{"compound": "S⁻ production by DEA to gas-phase HfS2 with HfS as the neutral fragment", "method": "CCSD(T)//ωB97X-D3(BJ)", "remark": "not checked against measurements", "thermochemical reaction threshold ΔE(0 K) [eV]": 2.38}